* *CH₃N(CH₂)CH₃ → *CH₃N(CH)CH₃ + *H over Cu(111): rev-vdW-DF2 (remark: not checked against measurements) energy of reaction with all species adsorbed separately 0.52 eV
* surface reaction BH₂N(C(CH₃)(NCH₃))(CH₃)(ads) → Me-amd(ads) + BH₂(ads) on Ru(0001), Me-amd: N,N'-dimethylacetamidinate: RPBE//rev-vdW-DF2 (remark: not checked against measurements) energy of reaction with all species adsorbed separately 0.40 eV
* the reaction Ti(CH3)Cl3* + H* → Ti(CH3)Cl2* + HCl* on Al-terminated γ-TiAl(110): rev-vdW-DF2 (remark: this method puts whole depositions too far uphill) energy of reaction with all species adsorbed separately 2.13 eV
* surface reaction PO(ads) → O(ads) + P(ads) on Mo(110): RPBE//rev-vdW-DF2 (remark: not checked against measurements) energy of reaction with all species adsorbed separately -1.77 eV
* non-crystalline Si₂N₂O, reaction Si-O + H2 → Si-H + H-O of one molecule with one Si-O bond, scission of a representative 1.65 Å bond, with 1 O and 3 N around the attacked silicon and 2 Si subtending 115° at the leaving oxygen: r2SCAN+rVV10 (remark: this method missed its lab check on reaction energies; a learned potential made the glass; other bonds change too) energy of the product minus that of the free molecule plus the empty glass 2.21 eV
* elementary step IrF₅* → IrF₄* + F* on the Si-terminated (011) surface of IrSi (axes b < a < c): RPBE//rev-vdW-DF2 (remark: this method puts whole depositions too far uphill) energy of reaction with all species adsorbed separately -1.95 eV
* reaction Ti(C2H5)CpCl2* → TiCpCl2* + C2H5* on Al-terminated Al3Ti(110): r2SCAN+rVV10//rev-vdW-DF2 (remark: this method puts whole depositions too far uphill; a bond is so stretched that an adsorbate may be little more than its pieces; may include the slab's own magnetism) energy of reaction with all species adsorbed separately -0.82 eV
* the reaction CpH* → (Cp)* + H* on Al-terminated θ-CuAl2(001): optB88-vdW//rev-vdW-DF2 (remark: not checked against measurements) energy of reaction with all species adsorbed separately 0.39 eV
* surface reaction Zn(C₂H₅)_ad → Zn_ad + C₂H₅_ad on Rh(111): rev-vdW-DF2 (remark: this method puts whole depositions too far uphill) energy of reaction with all species adsorbed separately -0.15 eV
* amorphous SiO2 with 4.1 OH per nm², reaction [C11H19O2]* + RuO4 → [C11H19O2]O2RuO2* at a full inhibitor layer of 2,2,6,6-tetramethyl-3,5-heptanedione (enol) (bound by Hthd + OH* → C11H19O2* + H2O; 1.4 per nm²), less one molecule per cell,, 1.45 nm² cell: rev-vdW-DF2//r2SCAN+rVV10 (remark: not checked against measurements; one patch of a glass that a learned potential made; other bonds change too; the slab has a lower form) reaction energy to the adsorbed products, relative to the separated reactants -1.15 eV
* Si(111), with one F on each top Si atom, etch step (*Si)3SiF + H(g) → (*Si)2SiHF + *Si• (H• breaking the Si-Si back bond), 1.15 nm² cell: HSE06-D3(BJ)//r2SCAN+rVV10 with a ωB97M-V cluster correction (remark: not checked against measurements; its electronic state is in doubt) energy of the product relative to the separated reactants -0.89 eV
* H-terminated Si(001)-(2×1) except at the reaction site, reaction SnH3* + H* → SnH2* + H2(g) (elimination from an adsorbed fragment; the group's H leaves with the other site's H) at neighbouring atoms of two dimers in one row (Ge-SnH3 and Ge-H), 2.36 nm² surface cell: rev-vdW-DF2//r2SCAN+rVV10 (remark: not checked against measurements; its electronic state is in doubt; the path's product lies well above the lowest) ΔEr to the adsorbed product state, prior to desorption 1.58 eV, energy required to desorb the gaseous product 0.04 eV
* clean (100) surface of TiN, reaction CF3C2H4SH → C3H4F3S* + H* (by S-H scission, with the H going to the surface's N), 1.16 nm² supercell: RPBE//r2SCAN+rVV10 (remark: not checked against measurements) reaction energy to the adsorbed products, relative to the separated reactants 0.21 eV
* reaction cyclo[CH(SiH2)CHCHCHCH]* → (Cp)* + SiH2* on Si-terminated ZrSi2(021) (axes c < a < b): r2SCAN+rVV10//rev-vdW-DF2 (remark: not checked against measurements) energy of reaction with all species adsorbed separately -0.26 eV
* amorphous MoO₃ surface bearing 4.1 OH groups per square nanometer, a model of the native oxide on Mo metal, reaction O-H* + HfCl4 → O-HfCl3* + HCl at a full inhibitor layer of butylphosphonic acid (bound by BuPO3H2 + OH* → PC4H10O3* + H2O; 3.4 per nm²), less one molecule per cell,, 1.46 nm² supercell: rev-vdW-DF2//r2SCAN+rVV10 (remark: not checked against measurements; a structure isn't fully relaxed; one patch of a glass that a learned potential made; the reference layer relaxed to a lower form) ΔE_rxn (separated reactants → separated products) -0.94 eV
* amorphous HfO₂ surface bearing 6.7 OH groups per nm², reaction OH* + iPrOH → OiPr* + H2O (iPrOH = isopropanol), 1.19 nm² supercell: optB88-vdW//r2SCAN+rVV10 (remark: not checked against measurements; one patch of a glass that a learned potential made) reaction energy to the adsorbed products, relative to the separated reactants -1.08 eV, ΔE_rxn (separated reactants → separated products) -0.12 eV, energy of desorption of the volatile product 0.96 eV